DFT results

crystal	system	method	remark	result
gas-phase reaction SnMe3(OiPr) → SnMe3 + OiPr	-	CCSD(T)//PBE0-D3(BJ)	not checked against measurements	bond dissociation enthalpy, ΔH_298 359.3 kJ/mol
gas-phase reaction CH2Cl2 → CHCl2 + H	-	ωB97M(2)//PBE0-D3(BJ)	-	bond dissociation enthalpy, ΔH_298 401.9 kJ/mol
gas-phase reaction SnH2I2 → SnH2I + I	-	r²SCAN-D4//PBE0-D3(BJ)	-	bond dissociation enthalpy, ΔH_298 249.0 kJ/mol
gas-phase reaction Mo(O)Et4 → Mo(O)Et3 + Et	-	ωB97M(2)//PBE0-D3(BJ)	-	bond dissociation enthalpy, ΔH_298 152.6 kJ/mol
gas-phase reaction Rh(hfac)(C2H4)2 → Rh(hfac)(C2H4) + C2H4	hfac: hexafluoroacetylacetonato	ωB97M(2)//PBE0-D3(BJ)	not checked against measurements	bond dissociation enthalpy, ΔH_298 191.5 kJ/mol
gas-phase reaction Sr(MeCp)2 → Sr(MeCp) + MeCp	-	r²SCAN-D4//PBE0-D3(BJ)	not checked against measurements	bond dissociation enthalpy, ΔH_298 343.2 kJ/mol
gas-phase reaction Co(CO)2(NO)(NH3) → Co(CO)2(NO) + NH3	-	ωB97M-V//PBE0-D3(BJ)	this method missed its lab check; spin-contaminated	bond dissociation enthalpy, ΔH_298 89.8 kJ/mol; ΔG (298 K, 1 bar) 47 kJ/mol; ΔG (500 K, 1 bar) 17 kJ/mol; ΔG (700 K, 1 bar) -12 kJ/mol
gas-phase reaction Zn(NMe2)(OH) → Zn(OH) + NMe2	-	ωB97M(2)//PBE0-D3(BJ)	not checked against measurements	bond dissociation enthalpy, ΔH_298 289.3 kJ/mol
gas-phase reaction SiF3(O2CH) → SiF3 + O2CH	-	ωB97M-V//PBE0-D3(BJ)	not checked against measurements	bond dissociation enthalpy, ΔH_298 532.9 kJ/mol; ΔG (298 K, 1 bar) 481 kJ/mol; ΔG (500 K, 1 bar) 444 kJ/mol; ΔG (700 K, 1 bar) 408 kJ/mol
gas-phase reaction TaF4(NHtBu) → TaF4 + NHtBu	-	ωB97M-V//PBE0-D3(BJ)	not checked against measurements	bond dissociation enthalpy, ΔH_298 382.6 kJ/mol; ΔG (298 K, 1 bar) 325 kJ/mol; ΔG (500 K, 1 bar) 283 kJ/mol; ΔG (700 K, 1 bar) 242 kJ/mol
gas-phase reaction SbH2(NEtMe) → SbH2 + NEtMe	-	ωB97M-V//PBE0-D3(BJ)	not checked against measurements	bond dissociation enthalpy, ΔH_298 197.7 kJ/mol; ΔG (298 K, 1 bar) 145 kJ/mol; ΔG (500 K, 1 bar) 110 kJ/mol; ΔG (700 K, 1 bar) 76 kJ/mol
gas-phase reaction WCl4(OiPr)2 → WCl3(OiPr)2 + Cl	-	ωB97M-V//PBE0-D3(BJ)	the functionals disagree widely	bond dissociation enthalpy, ΔH_298 234.9 kJ/mol; ΔG (298 K, 1 bar) 187 kJ/mol; ΔG (500 K, 1 bar) 155 kJ/mol; ΔG (700 K, 1 bar) 123 kJ/mol
gas-phase reaction TeCl(OtBu) → TeCl + OtBu	-	PBE0-D3(BJ)	not checked against measurements; spin-orbit coupling is treated only roughly	bond dissociation enthalpy, ΔH_298 215.6 kJ/mol; ΔS of reaction at T = 298 K and p = 1 bar 163 J/(mol K)
gas-phase reaction BI → B + I	-	ωB97M-V//PBE0-D3(BJ)	not checked against measurements	bond dissociation enthalpy, ΔH_298 322.2 kJ/mol; ΔG (298 K, 1 bar) 292 kJ/mol; ΔG (500 K, 1 bar) 271 kJ/mol; ΔG (700 K, 1 bar) 250 kJ/mol
gas-phase reaction InCl2(NSi2H6) → InCl2 + NSi2H6	NSi2H6: disilylamido	ωB97M-V//PBE0-D3(BJ)	not checked against measurements	bond dissociation enthalpy, ΔH_298 314.8 kJ/mol; ΔG (298 K, 1 bar) 260 kJ/mol; ΔG (500 K, 1 bar) 220 kJ/mol; ΔG (700 K, 1 bar) 182 kJ/mol
gas-phase reaction Zr(NMe2)3 → Zr(NMe2)2 + NMe2	-	r²SCAN-D4//PBE0-D3(BJ)	not checked against measurements; a ground state's spin is unsure	bond dissociation enthalpy, ΔH_298 360.2 kJ/mol
gas-phase reaction TaCl4(Me-amd) → TaCl3(Me-amd) + Cl	Me-amd: N,N'-dimethylacetamidinato	ωB97M(2)//PBE0-D3(BJ)	-	bond dissociation enthalpy, ΔH_298 377.5 kJ/mol
gas-phase reaction InEt3 → InEt2 + Et	-	PBE0-D3(BJ)	not checked against measurements	bond dissociation enthalpy, ΔH_298 226.5 kJ/mol; ΔS of reaction at T = 298 K and p = 1 bar 189 J/(mol K)
gas-phase reaction P(iPr)Cl2 → PCl2 + iPr	-	r²SCAN-D4//PBE0-D3(BJ)	-	bond dissociation enthalpy, ΔH_298 245.0 kJ/mol
gas-phase reaction SiH3(CH2tBu) → SiH3 + CH2tBu	-	CCSD(T)//PBE0-D3(BJ)	-	bond dissociation enthalpy, ΔH_298 353.6 kJ/mol
gas-phase reaction PCl2(OSiMe3) → PCl2 + OSiMe3	-	r²SCAN-D4//PBE0-D3(BJ)	not checked against measurements	bond dissociation enthalpy, ΔH_298 402.2 kJ/mol
the gas-phase reaction InMe2(acac) → InMe2 + acac	acac: acetylacetonato	PBE0-D3(BJ)	not checked against measurements	bond dissociation enthalpy, ΔH_298 386.6 kJ/mol; ΔS of reaction at T = 298 K and p = 1 bar 203 J/(mol K)
gas-phase reaction GeCl3(OPh) → GeCl3 + OPh	-	ωB97M-V//PBE0-D3(BJ)	not checked against measurements	bond dissociation enthalpy, ΔH_298 276.6 kJ/mol; ΔG (298 K, 1 bar) 221 kJ/mol; ΔG (500 K, 1 bar) 180 kJ/mol; ΔG (700 K, 1 bar) 140 kJ/mol
gas-phase reaction Ti(NH2)2(NMe2)2 → Ti(NH2)2(NMe2) + NMe2	-	ωB97M-V//PBE0-D3(BJ)	not checked against measurements; unsure, as CCSD(T) disagrees	bond dissociation enthalpy, ΔH_298 302.5 kJ/mol; ΔG (298 K, 1 bar) 245 kJ/mol; ΔG (500 K, 1 bar) 206 kJ/mol; ΔG (700 K, 1 bar) 167 kJ/mol